First-principles data

formula; space group; theory; splitting of the top two valence bands [eV]
C20H13Br2P; P-1; r²SCAN+rVV10; 0.01